DFT results

1. zinc blende boron monophosphide (space group F-43m), substitutional oxygen impurity at the phosphorus site, uncharged, spin magnetic moment 1 μ_B: r2SCAN + T-matrix and Boltzmann transport (remark: this method missed its lab check; leaves out scattering by the defect's spin or reorientation) number density of defects degrading the 300 K lattice thermal conductivity by 10% 8e+18 cm^-3, number density of defects degrading the 300 K lattice thermal conductivity by 50% 1.1e+20 cm^-3
2. reaction Ti(CH3CH(CH3)OH)(CH3CH(CH3)O)3N* → Ti(CH3CH(CH3)O)3N* + CH3CH(CH3)OH* on N/Ti-terminated TiN(100): harmonic transition-state theory on r2SCAN+rVV10//rev-vdW-DF2 (remark: the same calculation in rev-vdW-DF2 missed its lab check on barriers) log₁₀ of the forward rate constant k_f (s⁻¹) at 200 °C 7.4, log₁₀ of the forward rate constant k_f (s⁻¹) at 300 °C 8.5, log₁₀ of the forward rate constant k_f (s⁻¹) at 400 °C 9.2, log10 k_b (s⁻¹ per site, unit coverages) at 300 °C 7.9
3. an isolated pair of neutral S and Ir atoms, lowest electronic state found, relative to the separate atoms: scalar-relativistic r2SCAN (remark: not checked against measurements) interaction energy at a separation of 0.3 Å 7221.5 eV, interaction energy at a separation of 0.35 Å 4842.2 eV, interaction energy at a separation of 0.4 Å 3355.9 eV, interaction energy at a separation of 0.45 Å 2370.9 eV, interaction energy at a separation of 0.5 Å 1707.1 eV, interaction energy at a separation of 0.6 Å 943.3 eV
4. gas-phase reaction cyclo[C(CH2CH3)(SiI3)CHCHCHCH] → EtCp + SiI3: ωB97M-V//PBE0-D3(BJ) (remark: not checked against measurements) molar enthalpy of reaction at 298 K 271.3 kJ mol⁻¹
5. reduced-density amorphous InGaZnO4 (ρ = 5.53 g cm⁻³), Ga atom (neighbours O at 1.82, 1.84, 1.85 and 1.99 Å; nearest metal Zn at 3.13 Å; 2.27 Å from the defect) at an O vacancy (charge +2; the missing O was bonded to 1 Ga and 2 Zn; nearest metals Zn at 2.2 Å, Ga at 2.3 Å, Zn at 2.5 Å, Zn at 3.1 Å and Ga at 3.7 Å): LAK on r2SCAN geometries (remark: such values missed their lab check; a learned potential made the glass) ⁷¹Ga quadrupolar coupling constant C_Q 29.5 MHz, EFG tensor asymmetry 0.49
6. gas-phase dissociation In(CH2SiMe3)Cl2⁻ → InCl2 + CH2SiMe3⁻: ωB97M-V//ωB97X-D3(BJ) (remark: not checked against measurements) dissociation energy (T = 0 K) 3.65 eV
7. the gas-phase reaction CdEt → Cd + Et: ωB97M-V//PBE0-D3(BJ) BDE at 298 K 28.5 kJ mol⁻¹, reaction Gibbs free energy at 298 K and 1 bar -5 kJ mol⁻¹, reaction Gibbs free energy at 500 K and 1 bar -28 kJ mol⁻¹, reaction Gibbs free energy at 700 K and 1 bar -51 kJ mol⁻¹
8. elemental ruthenium (Ru) (space group P6_3/mmc), Ni on Ru's site at the I1 stacking fault on (0001): RPBE on r2SCAN geometries (remark: not checked against measurements; the reference site may not be converged) ΔE_seg (site adjacent to the fault plane, nearest position, negative = segregation favored) -0.147 eV
9. polar orthorhombic ZrO2 (space group 29) with cation-site Dy at 6.25% and compensating O vacancies on 1.56% of the O sublattice, no applied stress, Zr30Dy2O63 quasirandom supercell (one configuration), homogeneous reversal via polar-spacer layer interchange: DFT (PBEsol) (remark: the same calculation in r2SCAN+rVV10 missed its lab check; real films switch at far lower fields) intrinsic coercive field for forward switching, from the steepest slope of the energy path 7.8 MV/cm, E_c (intrinsic, max. path slope, backward) 5.6 MV/cm
10. (11-20) 180° domain wall in wurtzite Ga0.625Sc0.375N, armchair 180° wall, one random site decoration, 240 sites: r2SCAN+rVV10 (remark: not checked against measurements) domain wall formation energy per unit area 247 mJ/m², mean E_b for domain wall motion by one step, wall kept flat 155 mJ/m²
11. Si3N4/Si(001), mean line of the regular N atoms inside the amorphous Si3N4 in a stack: PBEsol ΔSCF on HSE06 geometries (remark: one small model of the interface) N 1s peak position in binding energy (zero at the Si VBM, one-point experimental calibration) 397.80 eV
12. missing O atom with N added, near the boundary of amorphous Al2O3 on amorphous InGaZn4O7, within non-crystalline Al2O3, 0.2 Å from interface no. 1: HISS (remark: one site in one model; the same calculation in HSE06 missed its lab check) +1/-1 trap level above the valence band edge of amorphous InGaZn4O7 1.67 eV
13. gas-phase reaction GeMe3(iBu) → GeHMe3 + Me2C=CH2: ωB97M(2)//PBE0-D3(BJ) (remark: not checked against measurements) ΔH‡ (298 K), one step 361.0 kJ mol⁻¹
14. MoO2/Mo(110): rev-vdW-DF2 (remark: some starts fell apart, so it may be short-lived) d_min(Mo_ads-Mo_surf) 2.42 angstrom, smallest bond length between O of the adsorbate and Mo of the surface 2.13 angstrom, Mo–O bond distance in the adsorbate 2.16 angstrom
15. gas-phase dissociation SiF(OMe)⁺ → Si(OMe) + F⁺: ωB97M-V//ωB97X-D3(BJ) (remark: not checked against measurements) dissociation energy (T = 0 K) 14.46 eV
16. Si2Cl6 adsorbed on bare W(110), coverage 0.88 per nm², intact: rev-vdW-DF2 (remark: the same calculation in r2SCAN+rVV10 missed its lab check; at best metastable, as a reacted form is lower in r2SCAN+rVV10) adsorption energy (negative if bound) -0.71 eV
17. ZrO2 with the monoclinic P21/c structure and 6.25% cationic substitution by Ce, coherent with the (111) plane of the polar phase at +2% biaxial strain, in its own most stable orientation, one SQS supercell (Zr30Ce2O64): HSE06 on r2SCAN+rVV10 geometries (remark: not checked against measurements) E_HOMO − E_HOMO(polar Pca2_1 film), anion-aligned -0.18 eV, conduction-band offset relative to the polar Pca21 film (anion-aligned) 0.15 eV
18. outward diffusion of B at the Ru/Si-terminated CsCl-type RuSi(110) surface, 1.4 B atoms/nm², from the lowest-energy site at a depth of 2.15–4.3 Å to the lowest-energy site within 2.15 Å below the surface: RPBE on rescaled rev-vdW-DF2 geometries (remark: not checked against measurements) E_a (overall, without ZPE) 2.21 eV
19. adsorbate-free GaAs(110), etch step Cl2(g) → Cl (on 1 As) + Cl (on 1 Ga) (Cl2 breaking its Cl-Cl bond), surface area of 1.35 nm² per cell: r2SCAN+rVV10 r‡(Cl-Cl), bond cleaved in the reaction 2.41 angstrom, lower-bound estimate of the imaginary harmonic frequency at the transition state 62 cm^-1
20. cubic gallium(III) antimonide, substitutional carbon impurity at the antimony site, q = -1, defect density 1×10²⁰ cm⁻³, without phonon-carrier scattering: r2SCAN + T-matrix and Boltzmann transport (remark: this method missed its lab check on dopants that give free carriers; the defect's scattering is probably a little low) mean phonon-defect scattering rate τ⁻¹ at a frequency of 0.5 THz 0.062 ns⁻¹, mean phonon-defect scattering rate τ⁻¹ at a frequency of 1 THz 1.4 ns⁻¹, mean phonon-defect scattering rate τ⁻¹ at a frequency of 1.5 THz 21 ns⁻¹, mean phonon-defect scattering rate τ⁻¹ at a frequency of 2 THz 99 ns⁻¹, mean phonon-defect scattering rate τ⁻¹ at a frequency of 3 THz 150 ns⁻¹
21. Ir(111), with a quarter layer of O in fcc hollows (2×2), C atom (in CO; bonded to O, and to Ir of the surface) of reacted COS (split into CO (on Ir) and S (on Ir)), coverage 0.98 per nm²: PBEsol ΔSCF on r2SCAN+rVV10 geometries (remark: not checked against measurements; other products may be lower) binding-energy shift ΔE_b of the C 1s photoemission peak after adding the work function of the surface without adsorbates, taking C attached to O and S in gas-phase COS as zero -3.37 eV
22. OH⁻-induced Si–N bond breaking in water at the SiF-NH vertex of a Si4(NH)6 cage that represents silicon nitride and carries H at its remaining vertices, microsolvated by 3 extra waters, 1 mol/L etchant, associative route: r2SCAN-D4/SMD//B3LYP-D4 (remark: this method missed its lab check; the change with temperature is unreliable; ωB97M-V's Si-N barriers are far below those from measured etch rates) log10 of the Eyring rate constant per bond (s⁻¹) at 80 °C and 1 M etchant 4.0
23. 4H-carborundum (space group P6_3mc), substitutional rhodium impurity at the carbon site, 4H structure, k site of the C sublattice, defect charge +1: r2SCAN meta-GGA off-center displacement of Rh 0.46 angstrom
24. monoclinic ZrO2 with 5.3 S-for-O substitutions per nm² on its originally clean (-111) facet, surface area of 1.33 nm² per cell: HSE06//r2SCAN+rVV10 valence band maximum of the slab's upper half relative to vacuum -7.06 eV, lowest empty level of the top half of the slab, measured from vacuum -3.87 eV